Calculated properties

Q: What does GAM give for Ir3Pd3PtFe [Pmm2, No. 25] (in the FePtPd3Ni3 lattice)?
A: The net magnetic moment is 0.5 μB/atom.